formula & symmetry & system & functional & remark & Zr-91 spin-dipolar hyperfine constant A_dip (A∥ = A_iso + 2A_dip) [MHz] \\
\hline
ordered Hf0.5Zr0.5O2 & Pc & Ti incorporated on the Hf sublattice next to Sc incorporated on the Hf sublattice, polar orthorhombic phase, Hf and Zr in alternate (001) planes, charge 0, spin 1/2, about C1 symmetry, nucleus: Zr with 7 O at 2.02 to 2.29 Å, 2.28 Å from the atom with the most spin & PBEsol on HSE06 geometries & hardly checked against measurements for such a metal; a lower, rearranged state exists; the isotropic part lacks core polarization & -0.57 \\
monoclinic ZrO2 & - & Ta incorporated on the Zr sublattice next to Ca incorporated on the Zr sublattice, charge 0, spin 1/2, about C1 symmetry, nucleus: Zr with 7 O at 2.04 to 2.27 Å, 2.13 Å from the atom with the most spin & DD-PBE0 on HSE06 geometries & this charge is never the stable one; the isotropic part lacks core polarization & 0.54 \\